First-principles data

α-Ga2O3 (R-3c), Hf on Ga's site, charge +1, no free-carrier scattering, averaged over directions by HSE06 (partly with r2SCAN force constants) + T-matrix and Boltzmann transport (remark: the same calculation in r2SCAN missed its lab check on dopants that give free carriers; the defect's scattering is probably a little low) -> defect concentration giving ΔκL/κL,0 = −10% at 300 K 6.3e+19 per cm³
gaseous SnHEt, name: ethylhydridotin by binary-encounter-Bethe (BEB) theory on Hartree-Fock orbitals with an ωB97M-V threshold (remark: not checked against measurements) -> peak electron-impact total ionization cross section (TICS) 10.8 Å², electron kinetic energy at the ionisation cross-section peak (E_peak) 60 eV
a free-standing (100) film of 4 cation layers cut from non-polar orthorhombic (Pbcn) ZrO2, indexed on a 5.0 × 5.6 × 5.2 Å cell, bare by r2SCAN+rVV10 (remark: this method missed its lab check; the Pbcn crystal isn't quite a minimum; the film left that phase as it relaxed, and what it became depends on the search) -> Δd_1,2/d_bulk (cation layers counted from the surface, average of both surfaces) -12.6 %, Δd_2,3/d_bulk (cation layers counted from the surface, average of both surfaces) 10.1 %
a-Al₂O₃ slab with 7.2 surface OH per nm², reaction O-[C4H12NSi]* + MoO2Br2 → O-MoOBr2(O[C4H12NSi])* at a full inhibitor layer of bis(dimethylamino)dimethylsilane (bound by SiMe2(NMe2)2 + H* → SiC4H12N* + C2H7N; 1.8 per nm²), less one molecule per cell,, simulation cell cross-section 1.11 nm² by r2SCAN+rVV10 (remark: not checked against measurements; one patch of a glass that a learned potential made; other bonds change too; the slab has a lower form) -> reaction energy before product desorption, relative to the separated reactants -1.04 eV